First-principles data

gaseous GaH3(thf) (name: trihydrido(tetrahydrofuran)gallium) was studied in B2GP-PLYP-D3(BJ)//ωB97X-D3(BJ) (remark: not checked against measurements), where its VIE equals 9.81 eV and its adiabatic IE equals 8.57 eV.

gaseous CBrI2 (name: bromodiiodomethyl radical) was studied in PBE0-D3(BJ)//ωB97X-D3(BJ) (remark: not checked against measurements), where its VIE equals 7.67 eV, its vertical first electron affinity equals 1.14 eV, its EA (adiabatic) equals 2.27 eV and its VDE of the anion equals 3.07 eV.